Computed values

[r²SCAN] Mo2W5 [R-3m], on the lattice of Ti2W5: mean distance to the nearest neighbour = 2.732 Å, mean distance from the Mo site to its 14 nearest neighbours = 2.922 Å
[HSE03] MgAuCuSn [F-43m]: density of states within about 0.2 eV of the Fermi level = 0.258 states/eV per atom, mean Fermi velocity = 10.01 10⁵ m/s
[GGA-PBEsol] ordered LaAl0.5In0.5O3 [P2_1/c]: static dielectric constant = 23.5
[evGW@r2SCAN] ordered Ge0.25Si0.75 [R3m]: computed smallest direct gap = 2.005 eV
[GGA-PBEsol] TaZr3 [Pmm2]: density = 9.012 g/cm³, mean distance to the nearest neighbour = 2.953 Å, lattice constant a = 2.983 Å, lattice constant b = 5.074 Å, lattice constant c = 5.535 Å, mean distance from the Ta site to its 12 nearest neighbours = 3.093 Å
[HSE] V2MoIr [Fm-3m]: computed band gap = 0.00 eV
[GAM] RbIrSe2 [R-3m] (remark: without LO-TO splitting): highest zone-center phonon = 192 cm⁻¹
[mBEEF] NbNi5 [Cmmm]: volume = 11.4 Å³ per atom